When CsNaO3Ti [Cmcm, no. 63] is calculated with r2SCAN, the principal EFG component Vzz at the Cs site is 12.2 ×10²¹ V/m², the EFG asymmetry (Cs) is 0.10, the magnitude of e²qQ/h at the Cs site is 1.01 MHz, the Cs NQR frequency ν_NQR (highest line) is 0.217 MHz, the principal EFG component Vzz at the Na site is -1.05 ×10²¹ V/m² and the EFG asymmetry (Na) is 0.65.

We ran r2SCAN on Ga5Ni6Zn [Cmmm, no. 65] and found that its principal EFG component Vzz at the Zn site is 0.12 ×10²¹ V/m², its EFG asymmetry (Zn) is 0.20, its magnitude of e²qQ/h at the Zn site is 0.367 MHz and its Zn NQR frequency ν_NQR (highest line) is 0.109 MHz.

We ran r2SCAN on Na2BiF6 [P42/mnm] and found that its principal EFG component Vzz at the Na site is 0.53 ×10²¹ V/m², its EFG asymmetry (Na) is 0.58, its magnitude of e²qQ/h at the Na site is 1.34 MHz, its Na NQR frequency ν_NQR (highest line) is 0.709 MHz, its principal EFG component Vzz at the Bi site is -9.87 ×10²¹ V/m² and its EFG asymmetry (Bi) is 0.88.

We ran r2SCAN on AgO5PTi [C2/c, no. 15] and found that its principal EFG component Vzz at the Ag site is -7.38 ×10²¹ V/m², its EFG asymmetry (Ag) is 0.99, its principal EFG component Vzz at the Ti site is -11.7 ×10²¹ V/m², its EFG asymmetry (Ti) is 0.33, its magnitude of e²qQ/h at the Ti site is 69.7 MHz and its Ti NQR frequency ν_NQR (highest line) is 14.8 MHz.